According to harmonic transition-state theory on optB88-vdW//rev-vdW-DF2, the reaction Al(CH3CH(CH2)CH3)3F* → Al(CH3CH(CH2)CH3)3* + F* on Al-terminated D023-ZrAl3(110) (remark: the same calculation in rev-vdW-DF2 missed its lab check on barriers; only an estimate, as no saddle converged; a reactant or product has no intact minimum) has a log10 of the forward rate constant in s⁻¹ (200 °C) of 4.1, a log10 of the forward rate constant in s⁻¹ (300 °C) of 5.7 and a log10 of the forward rate constant in s⁻¹ (400 °C) of 6.7.

According to harmonic transition-state theory on optB88-vdW//rev-vdW-DF2, IrO(chd)* → IrO* + chd* on the Ir(111) surface (chd: 1,3-cyclohexadiene) (remark: the same calculation in rev-vdW-DF2 missed its lab check on barriers; an adsorbate's ring lies on the surface, and has nearly left its metal) has a log10 of the forward rate constant in s⁻¹ (200 °C) of -2.4, a log10 of the forward rate constant in s⁻¹ (300 °C) of 0.2 and a log10 of the forward rate constant in s⁻¹ (400 °C) of 2.0.

According to harmonic transition-state theory on RPBE//rev-vdW-DF2, SiI$_{2}$* → SiI* + I* on Si-terminated NbSi$_{2}$(10$\bar{1}$2) with 15.6 Si/nm² preadsorbed (slab area 1.53 × 10⁻¹⁴ cm² per cell) (remark: the surface itself rearranges; the layer rearranges into a lower form than its reference; an adsorbed state may be short-lived; the layer has a lower arrangement that the search missed; the layer is metastable) has a log10 of the forward rate constant in s⁻¹ (200 °C) of 12.1, a log10 of the forward rate constant in s⁻¹ (300 °C) of 12.2, a log10 of the forward rate constant in s⁻¹ (400 °C) of 12.3 and a log10 of the backward rate constant in s⁻¹ (300 °C, per site at unit coverages) of 7.4.

According to harmonic transition-state theory on r2SCAN+rVV10//rev-vdW-DF2, the reaction HCOOH* → COOH* + H* on Mo(110) precovered with 2.9 (CH3)3CN per nm² (1.75 nm² cell) (remark: the same calculation in rev-vdW-DF2 missed its lab check on clean surfaces' barriers) has a log10 of the forward rate constant in s⁻¹ (200 °C) of 12.0, a log10 of the forward rate constant in s⁻¹ (300 °C) of 12.2, a log10 of the forward rate constant in s⁻¹ (400 °C) of 12.4 and a log10 of the backward rate constant in s⁻¹ (300 °C, per site at unit coverages) of 3.9.

According to harmonic transition-state theory on optB88-vdW//rev-vdW-DF2, the reaction MoF$_{6}$* + SiCl$_{3}$* → MoF$_{5}$* + SiCl$_{3}$F* on the Si-terminated Mo$_{5}$Si$_{3}$(110) surface (remark: the same calculation in rev-vdW-DF2 missed its lab check on barriers; further bonds break past the saddle) has a log10 of the forward rate constant in s⁻¹ (200 °C, per site at unit coverages) of -3.1, a log10 of the forward rate constant in s⁻¹ (300 °C, per site at unit coverages) of -0.3, a log10 of the forward rate constant in s⁻¹ (400 °C, per site at unit coverages) of 1.7 and a log10 of the backward rate constant in s⁻¹ (300 °C, per site at unit coverages) of -5.6.

According to harmonic transition-state theory on rev-vdW-DF2, HI(ads) → H(ads) + I(ads) over Ru(0001) at 2.9 nm⁻² CH$_{2}$CHCH$_{2}$ precoverage (slab area 1.02 × 10⁻¹⁴ cm² per cell) (remark: this method missed its lab check on clean surfaces' barriers) has a log10 of the forward rate constant in s⁻¹ (200 °C) of 11.0, a log10 of the forward rate constant in s⁻¹ (300 °C) of 11.3, a log10 of the forward rate constant in s⁻¹ (400 °C) of 11.5 and a log10 of the backward rate constant in s⁻¹ (300 °C, per site at unit coverages) of -8.3.

At the harmonic transition-state theory on r2SCAN+rVV10//rev-vdW-DF2 level, dissociation of adsorbed cyclo[CCHCHCHCH] into adsorbed cyclo[CCCHCHCH] and adsorbed H on the Al/Cu-terminated η2-CuAl(001) slab (axis convention b < c < a) (remark: the same calculation in rev-vdW-DF2 missed its lab check on barriers) shows a log10 of the forward rate constant in s⁻¹ (200 °C) of -3.3, a log10 of the forward rate constant in s⁻¹ (300 °C) of -0.4, a log10 of the forward rate constant in s⁻¹ (400 °C) of 1.6 and a log10 of the backward rate constant in s⁻¹ (300 °C, per site at unit coverages) of 1.7.

At the harmonic transition-state theory on RPBE//rev-vdW-DF2 level, the reaction Sc(Me-amd)Cp2* → Sc(Me-amd)(Cp)* + (Cp)* on Al/Sc-terminated Al3Sc(111) precovered with 6.9 CH3 per nm² (2.03 nm² cell, Me-amd: N,N'-dimethylacetamidinate) (remark: only an estimate, as no saddle converged; may be too fast, as any rise to the separated fragments isn't counted; the reactant is unbound in this method, so this means little) shows a log10 of the forward rate constant in s⁻¹ (200 °C) of -21.3, a log10 of the forward rate constant in s⁻¹ (300 °C) of -15.5 and a log10 of the forward rate constant in s⁻¹ (400 °C) of -11.5.

At the harmonic transition-state theory on optB88-vdW//rev-vdW-DF2 level, the reaction Ni(Cp)* → Ni* + (Cp)* on Ni/Si-terminated NiSi(010) (axes b < a < c) (remark: the same calculation in rev-vdW-DF2 missed its lab check on barriers) shows a log10 of the forward rate constant in s⁻¹ (200 °C) of 5.7, a log10 of the forward rate constant in s⁻¹ (300 °C) of 6.9, a log10 of the forward rate constant in s⁻¹ (400 °C) of 7.8 and a log10 of the backward rate constant in s⁻¹ (300 °C, per site at unit coverages) of 5.3.

According to harmonic transition-state theory on rev-vdW-DF2, the reaction RhCl(PF3)2* → Rh(PF3)2* + Cl* on Rh(211) precovered with 5.6 Cl per nm² (1.78 nm² cell) (remark: this method missed its lab check on clean surfaces' barriers; a bond is so stretched that an adsorbate may be little more than its pieces; an adsorbed state may be short-lived; it may split as it lands; the saddle has no imaginary mode on a rigid slab; may be too fast, as any rise to the separated fragments isn't counted) has a log10 of the forward rate constant in s⁻¹ (200 °C) of 9.3, a log10 of the forward rate constant in s⁻¹ (300 °C) of 9.8 and a log10 of the forward rate constant in s⁻¹ (400 °C) of 10.2.

According to harmonic transition-state theory on RPBE//rev-vdW-DF2, the reaction tmeda* → CH$_{3}$N(CH$_{2}$)CH$_{2}$CH$_{2}$N(CH$_{3}$)CH$_{3}$* + H* on Co/Si-terminated CoSi$_{2}$(110) (tmeda: tetramethylethylenediamine) (remark: the reactant is unbound in this method, so this means little) has a log10 of the forward rate constant in s⁻¹ (200 °C) of 5.5, a log10 of the forward rate constant in s⁻¹ (300 °C) of 7.0 and a log10 of the forward rate constant in s⁻¹ (400 °C) of 8.0.

According to harmonic transition-state theory on rev-vdW-DF2, the reaction SiH3N(CH3)2* → N(CH3)2* + SiH3* on Si-terminated tetragonal MoSi2(112) precovered with 16.9 Si per nm² (1.24 nm² cell) (remark: this method missed its lab check on clean surfaces' barriers; the surface itself rearranges; the layer has a lower arrangement that the search missed; the layer rearranges into a lower form than its reference; may be too fast, as any rise to the separated fragments isn't counted) has a log10 of the forward rate constant in s⁻¹ (200 °C) of 7.5, a log10 of the forward rate constant in s⁻¹ (300 °C) of 8.3 and a log10 of the forward rate constant in s⁻¹ (400 °C) of 8.8.

According to harmonic transition-state theory on r2SCAN+rVV10//rev-vdW-DF2, the Si$_{3}$H$_{8}$* → SiH$_{3}$SiHSiH$_{3}$* + H* step on IrSi(011) with Si termination, axes b < a < c, and 8.9 Cl per nm² preadsorbed (slab area 1.57 × 10⁻¹⁴ cm² per cell) (remark: the same calculation in rev-vdW-DF2 missed its lab check on clean surfaces' barriers) has a log10 of the forward rate constant in s⁻¹ (200 °C) of 3.3, a log10 of the forward rate constant in s⁻¹ (300 °C) of 4.4 and a log10 of the forward rate constant in s⁻¹ (400 °C) of 5.2.

At the harmonic transition-state theory on RPBE//rev-vdW-DF2 level, CHCCH* → CHC* + CH* on Hf/N-terminated HfN(100) (remark: the saddle is mainly another motion than the bond's breaking) shows a log10 of the forward rate constant in s⁻¹ (200 °C) of -12.7, a log10 of the forward rate constant in s⁻¹ (300 °C) of -8.2, a log10 of the forward rate constant in s⁻¹ (400 °C) of -5.0 and a log10 of the backward rate constant in s⁻¹ (300 °C, per site at unit coverages) of 5.4.

According to harmonic transition-state theory on optB88-vdW//rev-vdW-DF2, the surface reaction CH$_{3}$CCHCCH(ads) → CH$_{2}$CCHCCH(ads) + H(ads) on ScSi(010) with mixed Sc/Si termination (c < a < b) (remark: the same calculation in rev-vdW-DF2 missed its lab check on barriers) has a log10 of the forward rate constant in s⁻¹ (200 °C) of 5.5, a log10 of the forward rate constant in s⁻¹ (300 °C) of 6.7, a log10 of the forward rate constant in s⁻¹ (400 °C) of 7.6 and a log10 of the backward rate constant in s⁻¹ (300 °C, per site at unit coverages) of 6.6.

At the harmonic transition-state theory on RPBE//rev-vdW-DF2 level, chlorine transfer from adsorbed Al(CH$_{3}$CH(CH$_{2}$)CH$_{3}$)Cl to the Al/Ru-terminated RuAl(110) surface leaving adsorbed Al(CH$_{3}$CH(CH$_{2}$)CH$_{3}$) shows a log10 of the forward rate constant in s⁻¹ (200 °C) of 12.0, a log10 of the forward rate constant in s⁻¹ (300 °C) of 12.1, a log10 of the forward rate constant in s⁻¹ (400 °C) of 12.2 and a log10 of the backward rate constant in s⁻¹ (300 °C, per site at unit coverages) of 11.2.

At the harmonic transition-state theory on RPBE//rev-vdW-DF2 level, the reaction Ni(Me-amd)* → Ni(CH3NC(CH3)NCH2)* + H* on Al-terminated Ni2Al3(10-11) (Me-amd: N,N'-dimethylacetamidinate) (remark: the barrier may be too low, as DFT didn't follow the whole path) shows a log10 of the forward rate constant in s⁻¹ (200 °C) of 6.3, a log10 of the forward rate constant in s⁻¹ (300 °C) of 7.4, a log10 of the forward rate constant in s⁻¹ (400 °C) of 8.3 and a log10 of the backward rate constant in s⁻¹ (300 °C, per site at unit coverages) of 5.5.

At the harmonic transition-state theory on optB88-vdW//rev-vdW-DF2 level, the reaction AlH$_{3}$Cl* + NiCl* → AlH$_{2}$Cl* + NiHCl* on the Al-terminated NiAl(100) surface (remark: the same calculation in rev-vdW-DF2 missed its lab check on barriers) shows a log10 of the forward rate constant in s⁻¹ (200 °C, per site at unit coverages) of 8.4, a log10 of the forward rate constant in s⁻¹ (300 °C, per site at unit coverages) of 9.3, a log10 of the forward rate constant in s⁻¹ (400 °C, per site at unit coverages) of 9.9 and a log10 of the backward rate constant in s⁻¹ (300 °C, per site at unit coverages) of 7.8.

According to harmonic transition-state theory on r2SCAN+rVV10//rev-vdW-DF2, the reaction CHOH* → COH* + H* on Si-terminated HfSi(210) (axes b < c < a) (remark: the same calculation in rev-vdW-DF2 missed its lab check on barriers) has a log10 of the forward rate constant in s⁻¹ (200 °C) of 1.1, a log10 of the forward rate constant in s⁻¹ (300 °C) of 3.2, a log10 of the forward rate constant in s⁻¹ (400 °C) of 4.7 and a log10 of the backward rate constant in s⁻¹ (300 °C, per site at unit coverages) of 6.8.

According to harmonic transition-state theory on RPBE//rev-vdW-DF2, the reaction CCCHC(CF)O* → CCCHC(C)O* + F* on Al/Cu-terminated θ-CuAl2(101) (remark: the surface itself rearranges) has a log10 of the forward rate constant in s⁻¹ (200 °C) of 2.5, a log10 of the forward rate constant in s⁻¹ (300 °C) of 4.2, a log10 of the forward rate constant in s⁻¹ (400 °C) of 5.4 and a log10 of the backward rate constant in s⁻¹ (300 °C, per site at unit coverages) of -14.7.

At the harmonic transition-state theory on r2SCAN+rVV10//rev-vdW-DF2 level, the reaction HI* + O* → OH* + I* on Si-terminated ZrSi2(021) (axes c < a < b) (remark: the same calculation in rev-vdW-DF2 missed its lab check on barriers) shows a log10 of the forward rate constant in s⁻¹ (200 °C, per site at unit coverages) of 9.8, a log10 of the forward rate constant in s⁻¹ (300 °C, per site at unit coverages) of 10.2, a log10 of the forward rate constant in s⁻¹ (400 °C, per site at unit coverages) of 10.5 and a log10 of the backward rate constant in s⁻¹ (300 °C, per site at unit coverages) of -2.8.

At the harmonic transition-state theory on RPBE//rev-vdW-DF2 level, the reaction Al(EtCp)Cl* → AlCl* + (EtCp)* on Al/Ir-terminated IrAl(110) (remark: an adsorbate's ring lies on the surface, and has nearly left its metal) shows a log10 of the forward rate constant in s⁻¹ (200 °C) of 10.8, a log10 of the forward rate constant in s⁻¹ (300 °C) of 11.2 and a log10 of the forward rate constant in s⁻¹ (400 °C) of 11.5.

According to harmonic transition-state theory on RPBE//rev-vdW-DF2, the reaction cyclo[C(O)CH2CH2CHCHCH2CH2CH]* + O* → cyclo[C(O)CH2CH2CCHCH2CH2CH]* + OH* on Pt(111) has a log10 of the forward rate constant in s⁻¹ (200 °C, per site at unit coverages) of 2.3, a log10 of the forward rate constant in s⁻¹ (300 °C, per site at unit coverages) of 4.3, a log10 of the forward rate constant in s⁻¹ (400 °C, per site at unit coverages) of 5.7 and a log10 of the backward rate constant in s⁻¹ (300 °C, per site at unit coverages) of 4.1.

At the harmonic transition-state theory on RPBE//rev-vdW-DF2 level, the reaction Ti(N(CH3)2)3(Cp)* → Ti(N(CH3)2)3* + (Cp)* on Si-terminated C54-TiSi2(111) precovered with 8.8 Si per nm² (slab area 1.82 × 10⁻¹⁴ cm² per cell) (remark: the search may have missed a lower arrangement of the layer; may be too fast, as any rise to the separated fragments isn't counted; the reactant is unbound in this method, so this means little) shows a log10 of the forward rate constant in s⁻¹ (200 °C) of 3.2, a log10 of the forward rate constant in s⁻¹ (300 °C) of 5.2 and a log10 of the forward rate constant in s⁻¹ (400 °C) of 6.5.

At the harmonic transition-state theory on RPBE//rev-vdW-DF2 level, the reaction SiH3N(CH3)2* → N(CH3)2* + SiH3* on Ni-terminated δ-Ni2Si(100) (axes b < a < c) precovered with 5.7 Cl per nm² (slab area 1.05 × 10⁻¹⁴ cm² per cell) (remark: the layer rearranges into a higher form than its reference, and a lower one may exist; it may split as it lands; may be too fast, as any rise to the separated fragments isn't counted) shows a log10 of the forward rate constant in s⁻¹ (200 °C) of -4.8, a log10 of the forward rate constant in s⁻¹ (300 °C) of -2.0 and a log10 of the forward rate constant in s⁻¹ (400 °C) of -0.1.

At the harmonic transition-state theory on r2SCAN+rVV10//rev-vdW-DF2 level, Cl loss from adsorbed SiCl$_{2}$ to give SiCl* and Cl* on the Co/Si termination of CoSi(100) after preadsorption of 10.2 O atoms nm⁻² (slab area 1.17 × 10⁻¹⁴ cm² per cell) (remark: the same calculation in rev-vdW-DF2 missed its lab check on clean surfaces' barriers; the surface itself rearranges; the energy of spin polarization is rev-vdW-DF2's; the layer rearranges into a lower form than its reference; the saddle has no imaginary mode on a rigid slab; counts from the reactant's rearranged layer; may include a further rebuilding of the surface; the slab's lower magnetic state isn't used) shows a log10 of the forward rate constant in s⁻¹ (200 °C) of 12.4, a log10 of the forward rate constant in s⁻¹ (300 °C) of 12.4 and a log10 of the forward rate constant in s⁻¹ (400 °C) of 12.4.